Computed values

harmonic transition-state theory on optB88-vdW//rev-vdW-DF2 predicts that splitting of Rh(CH₂CHCH₂)(CO)₂* into Rh(CH₂CHCH₂)(CO)* and CO* on the (211) face of rhodium with preadsorbed oxygen at 7.5 × 10¹⁴ cm⁻² (1.07 nm² cell) (remark: the same calculation in rev-vdW-DF2 missed its lab check on clean surfaces' barriers; the layer rearranges into a higher form than its reference, and a lower one may exist; may be too fast, as any rise to the separated fragments isn't counted) has a base-10 logarithm of the forward reaction rate constant in s⁻¹ at 200 °C of 10.5, a base-10 logarithm of the forward reaction rate constant in s⁻¹ at 300 °C of 11.0, a base-10 logarithm of the forward reaction rate constant in s⁻¹ at 400 °C of 11.4 and a log10 of the unblocked reaction probability per gas-surface encounter at 300 °C (no blocking by the layer) of 0.0. harmonic transition-state theory on RPBE//rev-vdW-DF2 predicts that the reaction Mo(CH2CHCH2)Cp(CO)2* → Mo(CH2CHCH2)(CO)2* + (Cp)* on Mo(321) (remark: an adsorbate's ring lies on the surface, and has nearly left its metal) has a base-10 logarithm of the forward reaction rate constant in s⁻¹ at 200 °C of 9.2, a base-10 logarithm of the forward reaction rate constant in s⁻¹ at 300 °C of 9.9 and a base-10 logarithm of the forward reaction rate constant in s⁻¹ at 400 °C of 10.5. harmonic transition-state theory on optB88-vdW//rev-vdW-DF2 gives CH₃OH* dissociation to CH₃O* + H* on PF₃/Ir(111) with 2.9 PF₃ species/nm² (1.03 nm² cell) (remark: the same calculation in rev-vdW-DF2 missed its lab check on clean surfaces' barriers) a base-10 logarithm of the forward reaction rate constant in s⁻¹ at 200 °C of 5.1, a base-10 logarithm of the forward reaction rate constant in s⁻¹ at 300 °C of 6.4, a base-10 logarithm of the forward reaction rate constant in s⁻¹ at 400 °C of 7.2 and a log10 of the backward rate constant in site⁻¹ s⁻¹ at 300 °C and unit coverages of 7.7. harmonic transition-state theory on RPBE//rev-vdW-DF2 gives the reaction Ru(cyclo[C(CH(CH2)(CH3))CHCHC(CH3)CHCH])(chd)* → Ru(chd)* + cyclo[C(CH(CH2)(CH3))CHCHC(CH3)CHCH]* on Ru(10-15) (chd: 1,3-cyclohexadiene) (remark: an adsorbate's ring lies on the surface, and has nearly left its metal; the barrier may be too low, as DFT didn't follow the whole path) a base-10 logarithm of the forward reaction rate constant in s⁻¹ at 200 °C of 11.9, a base-10 logarithm of the forward reaction rate constant in s⁻¹ at 300 °C of 12.1 and a base-10 logarithm of the forward reaction rate constant in s⁻¹ at 400 °C of 12.2.